* CuGe₂P₃ (Imm2, No. 44): r2SCAN meta-GGA (remark: without LO-TO splitting) ω_max(Γ) 404 cm⁻¹
* SrAs2S4 (Cc): r2SCAN+rVV10 (remark: has imaginary modes; without LO-TO splitting) ω_max(Γ) 400 cm⁻¹
* C₄H₉Li₂MoNO₉ (C2/m, No. 12): r2SCAN+U+rVV10 (remark: without LO-TO splitting) ω_max(Γ) 3655 cm⁻¹
* Cu₂SnS₂ (Pm, No. 6): r2SCAN meta-GGA (remark: without LO-TO splitting) ω_max(Γ) 310 cm⁻¹